When MnS [#38] is calculated with DFT-r2SCAN, the CBM effective mass is 0.95 mₑ. When CaLu₂S₄ [#62] is calculated with DFT-r2SCAN, the CBM effective mass is 0.46 mₑ. We ran r2SCAN+rVV10 on Na3Ac2NpTe6 [C2/m] and found that its CBM effective mass is 0.48 mₑ. When LiTaSiO₅ [#15] is calculated with DFT-r2SCAN, the CBM effective mass is 1.30 mₑ. We ran r2SCAN+rVV10 on CuSO₄ [#50] and found that its CBM effective mass is 7.50 mₑ. When Li₂ScIO₆ [#146] is calculated with DFT-r2SCAN, the CBM effective mass is 1.10 mₑ. We ran r2SCAN+U on Ca₂NbVO₆ [#2] and found that its CBM effective mass is 0.85 mₑ. When CaGa₂(SeO₃)₄ [#2] is calculated with DFT-r2SCAN, the CBM effective mass is 2.60 mₑ. When Ca2GeI6 [P-31m] is calculated with r2SCAN+rVV10, the CBM effective mass is 0.98 mₑ. We ran DFT-r2SCAN on CoPS [#61] and found that its CBM effective mass is 1.80 mₑ. When C7H7ClO2S [P21/c] is calculated with r2SCAN+rVV10, the CBM effective mass is 5.70 mₑ. We ran DFT-r2SCAN on Mg₃H₅F [#10] and found that its CBM effective mass is 0.71 mₑ. When ordered ZnGe₀.₅Si₀.₅As₂ [#82] is calculated with DFT-r2SCAN, the CBM effective mass is 0.20 mₑ. When Rb₄MgCl₆ [#167] is calculated with r2SCAN+rVV10, the CBM effective mass is 0.45 mₑ. We ran DFT-r2SCAN on LiAgGa₂Se₄ [#82] and found that its CBM effective mass is 0.19 mₑ. We ran DFT-r2SCAN on Ac2HfP2N6 [R-3m] and found that its CBM effective mass is 0.69 mₑ. When Tl₂BaTcBr₈ [#10] is calculated with r2SCAN+rVV10, the CBM effective mass is 8.20 mₑ. We ran r2SCAN+rVV10 on C26H34Cl4NOPPd [P1] and found that its CBM effective mass is 37.00 mₑ. When LiSm₂MnS₅ [#36] is calculated with DFT-r2SCAN, the CBM effective mass is 0.70 mₑ. When Zn₂P₂S₇ [#5] is calculated with DFT-r2SCAN, the CBM effective mass is 1.00 mₑ. We ran DFT-r2SCAN on SrLa₂Ta₂N₆ [#139] and found that its CBM effective mass is 0.27 mₑ. When ScAlCr₂S₆ [#146] is calculated with DFT-r2SCAN, the CBM effective mass is 1.00 mₑ. We ran DFT-r2SCAN on Tl₂BaCr₂O₈ [#166] and found that its CBM effective mass is 7.30 mₑ. We ran DFT-r2SCAN on NaDySiO4 [Pnma] and found that its CBM effective mass is 0.52 mₑ. When Ga₂SnCl₈ [#12] is calculated with r2SCAN+rVV10, the CBM effective mass is 1.70 mₑ. When La₁₇Al₄Si₉N₃₃ [#216] is calculated with DFT-r2SCAN, the CBM effective mass is 1.50 mₑ. We ran DFT-r2SCAN on Cs₂RbGaO₃ [#12] and found that its CBM effective mass is 0.38 mₑ. We ran r2SCAN+rVV10 on TlUTe₂Br [#11] and found that its CBM effective mass is 8.80 mₑ. When Te₂O₃F₂ [#2] is calculated with r2SCAN+rVV10, the CBM effective mass is 0.92 mₑ. We ran r2SCAN+rVV10 on C₁₆H₁₆N₄O₄ [#2] and found that its CBM effective mass is 3.50 mₑ. When SrICl [P21/m] is calculated with r2SCAN+rVV10, the CBM effective mass is 1.00 mₑ. We ran r2SCAN+rVV10 on K₂ReI₂Br₄ [#12] and found that its CBM effective mass is 3.30 mₑ.